Calculated properties

DFT (r2SCAN) run on RbOH [Cmc21] finished: low-frequency dielectric constant = 9
DFT (r2SCAN) run on PtF4 [Fdd2], at a temperature of 600 K finished: κ_lat (a axis) = 1.9 W/mK, lattice contribution to the b-axis thermal conductivity = 2.5 W/mK, lattice thermal conductivity along the c axis = 1.3 W/mK
DFT (r2SCAN) run on Ca3LaP3 [P213] finished: shortest Ca–P bond length = 2.87 angstrom, shortest La–P bond length = 2.89 angstrom
HSE06 with spin–orbit coupling run on SrBi2Ta2O9 [I4/mmm], electrons in the conduction band finished: thermopower at 600 K for a doping level of 1e+18 cm⁻³ = -618 μV/K, thermopower at 600 K for a doping level of 1e+19 cm⁻³ = -420 μV/K, thermopower at 600 K for a doping level of 1e+20 cm⁻³ = -226 μV/K, thermopower at 600 K for a doping level of 1e+21 cm⁻³ = -52 μV/K